Calculated properties

Formula; System; Functional; Remark; Solute trapping energy relative to an interstitial site in bulk Ru, negative if trapped [eV]
carbon at the (11-21)[1-100] symmetric tilt grain boundary in hcp ruthenium; interstitial site of lowest energy, 1 impurity atom per 0.84 nm²; r2SCAN; this method missed its lab check; -0.34